First-principles data

Within RPBE//rev-vdW-DF2, the dissociation of adsorbed SiHCH3 into adsorbed SiCH3 and H on the Si/Ti-terminated Ti5Si3(0001) surface (remark: the program warned about an electronic state; the barrier may be too low, as DFT didn't follow the whole path) is found to have an energy barrier for the surface reaction from the adsorbed initial state of 0.20 eV.
the dissociation of adsorbed CH3N(CH)CH2 into adsorbed CH3N(CH)CH and H on the Al/Ru-terminated RuAl(110) surface was studied in r2SCAN+rVV10//rev-vdW-DF2 (remark: the same calculation in rev-vdW-DF2 missed its lab check; the slab's lower magnetic state isn't used), where its energy barrier for the surface reaction from the adsorbed initial state equals 0.13 eV.